According to BEEF-vdW, Hf8C3As2N3 in P-3m1 has a density of states within about 0.4 eV of the Fermi energy of 0.256 states/eV per atom. At the r²SCAN+rVV10 level, a neutral Ti vacancy in Ti2TaNbCo12 in P4/mmm (32-atom cell) shows a density of states within about 0.4 eV of the Fermi energy of 0.739 states/eV per atom, a spin polarisation near the Fermi level of -86.30 %, a net spin magnetization integrated over the cell of 21.72 Bohr magnetons and a largest atomic spin magnetic moment of 1.412 Bohr magnetons. At the rMS-RPBEl level, CaAg2Zn2 in I4/mmm shows a density of states within about 0.4 eV of the Fermi energy of 0.416 states/eV per atom. According to vdW-DF3-opt2, WCo2Ni in P4/mmm has a density of states within about 0.4 eV of the Fermi energy of 0.821 states/eV per atom. At the r2SCAN level, Zr2CoNi3Ge3 in Amm2 shows a density of states within about 0.4 eV of the Fermi energy of 0.632 states/eV per atom. At the r²SCAN+SOC level, a neutral Ar interstitial in SrPd2In in P63/mmc (32-atom cell) shows a density of states within about 0.4 eV of the Fermi energy of 0.427 states/eV per atom. At the HISS level, a neutral Mg vacancy (VMg) (next to 1 Ga, 10 Mg and 1 Zn) in Mg6ZnGa in C2/m (supercell size: 32 atoms) shows a density of states within about 0.4 eV of the Fermi energy of 0.338 states/eV per atom. According to HSE06, a neutral Cu-on-Ag antisite (site 4 of 4) in Ag8Cu in P-3m1 (36-atom cell) has a density of states within about 0.4 eV of the Fermi energy of 0.224 states/eV per atom. According to PBEsol, the neutral Li interstitial (Li_i) in SnSi4Ge5 in R3m (supercell size: 30 atoms) (remark: doubtful: it relaxed to a cell whose proportions differ from the given one's by over 8%) has a density of states within about 0.4 eV of the Fermi energy of 0.202 states/eV per atom. According to HSE06, a neutral Ni vacancy (VNi) (site 1 of 2) in Ni2GaGeO6 in R3 (supercell size: 40 atoms) has a density of states within about 0.4 eV of the Fermi energy of 0.048 states/eV per atom, a spin polarisation near the Fermi level of 100 %, a net spin magnetization integrated over the cell of 8 Bohr magnetons and a largest atomic spin magnetic moment of 1.610 Bohr magnetons. At the M11-L level, Ba3Zr2O6 in I4/mmm (remark: doubtful: the average over energy may be far from the value at the Fermi level itself, and can even change the other way) shows a density of states within about 0.4 eV of the Fermi energy of 0.162 states/eV per atom. At the PBEsol level, a neutral Cu-on-Mg antisite (CuMg) (site 2 of 2) in Mg2Cu in Fddd (supercell size: 36 atoms) shows a density of states within about 0.4 eV of the Fermi energy of 0.328 states/eV per atom. According to WC, GdNiAl in P-62m has a density of states within about 0.4 eV of the Fermi energy of 0.741 states/eV per atom, a spin polarisation near the Fermi level of -1.38 % and a largest atomic spin magnetic moment of 6.976 Bohr magnetons. At the r2SCAN level, Sr on the Y site (SrY) (site 1 of 2) in Y6PAs5 in C2/m (1/18 substitution) shows a density of states within about 0.4 eV of the Fermi energy of 0.141 states/eV per atom. At the r2SCAN level, Mn2Co2SiGe in Pmn2_1 (remark: doubtful: the average over energy may be far from the value at the Fermi level itself, and can even change the other way) shows a density of states within about 0.4 eV of the Fermi energy of 0.305 states/eV per atom. At the LDA level, Pd12CuIn3 in P4/mmm shows a density of states within about 0.4 eV of the Fermi energy of 0.819 states/eV per atom.